Calculated properties

Within r2SCAN meta-GGA, the (101) surface of TaNb2Mo3 in P4/mmm (6.1 Å film) is found to have a density of electronic states g(E) within roughly 0.2 eV on either side of the Fermi level of 0.871 states/eV per atom.
Within HSE06 hybrid DFT, a neutral Ta interstitial in Ti3Ta4NbC4 in P3m1 (48-atom cell, from the pure elements) (remark: doubtful: it includes the strain energy of another functional's geometry) is found to have an energy of formation of 4.41 eV.
Within r2SCAN meta-GGA, Pd4P in I41/a is found to have a density of electronic states g(E) within roughly 0.2 eV on either side of the Fermi level of 0.394 states/eV per atom.
Fe5Co4Pd in P4/m was studied in MACE-MPA-0 (machine-learned potential), where its bulk modulus B0 equals 197 GPa.
Within r2SCAN meta-GGA, Ba2Ag4InSn3 intermetallic in P-4m2 is found to have a unit-cell edge length a of 4.820 Å and a length of lattice vector c of 11.53 Å.
Within DFT-LDA, the (100) surface of UNi2As2 in P4/nmm (8.3 Å film) (remark: doubtful: it includes the strain energy of another functional's geometry) is found to have a surface energy of 1.29 J/m².
the hafnium cobalt silicide HfCoSi in Pnma was studied in r2SCAN meta-GGA, where its unit-cell edge length a equals 6.362 Å, its lattice constant b equals 3.808 Å and its length of lattice vector c equals 7.036 Å.
Within vdW-DF3-opt2, a Zn substitutional on In in Au3InBi2 intermetallic in C2/m (1 in every 6 substituted) (remark: doubtful) is found to have a density of electronic states g(E) within roughly 0.4 eV on either side of the Fermi level of 0.329 states/eV per atom.